We ran a mean-field microkinetic model on optB88-vdW//rev-vdW-DF2 (worse than guessing on published processes) on thermal ALD of Ru on Ru(0001) from Ru(CH3)Cp(CO)2, then H2 (doses: 10 Pa for 2 s then 100 Pa for 10 s, with 5 s purges) (remark: this model missed its lab check; the model has no sink for the precursor's carbon, so any that stays limits growth; no growth of Ru, with solid C favoured; that may be false, as this functional puts deposition too far uphill; not yet steady) and found that its net areal density of Ru atoms added per cycle at 100 °C is 0.00 atoms/nm².